According to r2SCAN meta-GGA, cubic Ba2NpRuO6 (space group Fm-3m) has a nearest neighbours (Ru–O) of 2.06 Å, a nearest neighbours (Np–O) of 2.10 Å and a nearest neighbours (Ba–O) of 2.94 Å. According to r2SCAN meta-GGA, Ca2PdAuN (space group P4/mmm) has a log moment slope with log volume of 1.75 and a hydrostatic bulk modulus of 77.1 GPa. At the r2SCAN meta-GGA level, Mg4Au5Zn (space group P4/mmm) shows an absorption of a small sphere in water (400 to 700 nm) of 7.8 μm²/μm³ and an absorption of a small sphere in water (700 to 1350 nm) of 2.3 μm²/μm³. At the r2SCAN meta-GGA level, tetragonal NiCu5Au4 (space group P4/mmm) shows a volume of 13.8 Å³ per atom.